{"compound": "Cl-terminated Si(100)-(2×1) (one Cl per dimer atom)", "system": "etch step (*Si)2(*SiCl)SiCl + HCl(g) → (*Si)2SiCl2 + *SiHCl (HCl breaking the Si-Si dimer bond; doped with P; P in place of a subsurface Si, two bonds from the site), lateral cell size: 1.18 nm²", "method": "r2SCAN+rVV10", "remark": "a state is metallic, and so sensitive to the k-mesh", "transition-state shift in the cell's outward dipole moment, referenced to the surface before the step [e Å]": -0.17, "Hirshfeld (stockholder) charge of the reacting chlorine atom in the activated complex [e]": -0.21, "Hirshfeld (stockholder) charge of the reacting hydrogen atom in the activated complex [e]": -0.04}